Calculated properties

## PbSi2N4 (Pm)
MACE-MPA-0 (machine-learned potential) results
volume: 12 Å^3/atom